Calculated properties

Formula, Space group, Theory, Result, experimental value
MnCo5Pt4, C2, r2SCAN, crystallographic density Dx 14.22 g/cm^3; energy above the lowest-energy combination of other phases 78 meV per atom; energy of cohesion 5.15 eV atom⁻¹; DOS(EF) 0.51 per eV per atom, -
A15 Nb3Ge, Pm-3n, BEEF-vdW, crystallographic density Dx 8.46 g/cm^3; energy above the lowest-energy combination of other phases 46 meV per atom; DOS(EF) 1.78 per eV per atom, "density = 8.47 g/cm³ (β-W type, X-ray density)"